Calculated properties

According to r²SCAN, cobalt (Co) in Fm-3m (NSP calculation) has a density of electronic states g(E) within roughly 0.4 eV on either side of the Fermi level of 2.053 states/eV per atom.
According to PBEsol, Ti3Ta3Al2C4 in P3m1 has a density of electronic states g(E) within roughly 0.4 eV on either side of the Fermi level of 0.359 states/eV per atom.
At the PBE+D3(BJ) level, WMo2ReS8 in Pmm2 (-0.75% uniaxial strain along [001]) shows a density of electronic states g(E) within roughly 0.4 eV on either side of the Fermi level of 0.239 states/eV per atom, an energy relative to the unstrained structure of 0.601 meV atom⁻¹ and a uniaxial normal stress (compression negative) of -1.423 GPa.
According to r²SCAN, Zr4AlN3 in P63/mmc (lattice fixed to that of Ti4AlN3) has a density of electronic states g(E) within roughly 0.4 eV on either side of the Fermi level of 0.211 states/eV per atom.
According to PBE, KNi2In9 in P6/mmm (-1% equibiaxial strain in (11-20)) has a density of electronic states g(E) within roughly 0.4 eV on either side of the Fermi level of 0.344 states/eV per atom.
At the LDA level, Ag7Cu5Sn3Sb in Pmm2 (applied [001]–[010] shear of +1.12%) shows a density of electronic states g(E) within roughly 0.4 eV on either side of the Fermi level of 0.265 states/eV per atom.
According to r2SCAN+rVV10, Sr3HfMn2O9 in P4mm (-1.5% biaxial strain in the (001) plane) has a density of electronic states g(E) within roughly 0.4 eV on either side of the Fermi level of 0.239 states/eV per atom and a highest spin magnetic moment among all atomic sites of 2.753 μB.
At the optB88-vdW level, W2V2S7Se in Pm shows a density of electronic states g(E) within roughly 0.4 eV on either side of the Fermi level of 0.334 states/eV per atom, a spin polarisation near the Fermi level of -16.26 % and a highest spin magnetic moment among all atomic sites of 0.570 μB.
At the r2SCAN+rVV10 level, RuNi7Si4 in P-3m1 (remark: doubtful: the average over energy may be far from the value at the Fermi level itself, and can even change the other way) shows a density of electronic states g(E) within roughly 0.4 eV on either side of the Fermi level of 0.528 states/eV per atom.
According to WC, Hf5NbN6 in P-3m1 (under biaxial strain of +1% in the (0001) plane, other dimensions fixed) has a density of electronic states g(E) within roughly 0.4 eV on either side of the Fermi level of 0.325 states/eV per atom.
At the LDA level, WNbS3Te in P-6m2 (remark: doubtful) shows a density of electronic states g(E) within roughly 0.4 eV on either side of the Fermi level of 0.398 states/eV per atom.
According to LAK, HfNiGe2 in Pmmn has a density of electronic states g(E) within roughly 0.4 eV on either side of the Fermi level of 0.361 states/eV per atom.
At the rev-vdW-DF2 level, W2V2Se3Te5 in P3m1 shows a density of electronic states g(E) within roughly 0.4 eV on either side of the Fermi level of 0.396 states/eV per atom, a spin polarisation near the Fermi level of -22.01 % and a highest spin magnetic moment among all atomic sites of 0.810 μB.
According to rVV10, Mo2ZrVSe8 in P-3m1 has a density of electronic states g(E) within roughly 0.4 eV on either side of the Fermi level of 0.572 states/eV per atom, a spin polarisation near the Fermi level of 23.55 % and a highest spin magnetic moment among all atomic sites of 1.181 μB.
According to r²SCAN, Sn7Si5 in P3m1 (at 0.5 GPa) has a density of electronic states g(E) within roughly 0.4 eV on either side of the Fermi level of 0.157 states/eV per atom.
According to LDA, InAl5N5As in P3m1 (on the lattice of GaAl5N5As) has a density of electronic states g(E) within roughly 0.4 eV on either side of the Fermi level of 0.142 states/eV per atom.
According to PW91, Si8C5Ge3 in Cm (+2.4% uniaxial strain along [001]) has a density of electronic states g(E) within roughly 0.4 eV on either side of the Fermi level of 0.129 states/eV per atom.
According to PBE, Li8VO6 in R-3 (remark: doubtful) has a density of electronic states g(E) within roughly 0.4 eV on either side of the Fermi level of 0.234 states/eV per atom and a spin polarisation near the Fermi level of 99.74 %.
At the optB86b-vdW level, Si2CGe in P3m1 shows a density of electronic states g(E) within roughly 0.4 eV on either side of the Fermi level of 0.221 states/eV per atom.
According to PBE+D3(BJ), NbW3S3Se5 in Cm (ε_[001] = -1.5%, uniaxial) (remark: doubtful) has a density of electronic states g(E) within roughly 0.4 eV on either side of the Fermi level of 0.270 states/eV per atom.
According to PBE, Ta2InSnS4 in P-6m2 has a density of electronic states g(E) within roughly 0.4 eV on either side of the Fermi level of 0.342 states/eV per atom.
According to LDA, MoW2S9 in Cmmm (at 4 GPa) has a density of electronic states g(E) within roughly 0.4 eV on either side of the Fermi level of 0.598 states/eV per atom.
According to RPBE, Ti2RuNiSi2 in P21/m has a density of electronic states g(E) within roughly 0.4 eV on either side of the Fermi level of 0.710 states/eV per atom.
At the rev-vdW-DF2 level, Al2B4N5P in Amm2 shows a density of electronic states g(E) within roughly 0.4 eV on either side of the Fermi level of 0.127 states/eV per atom.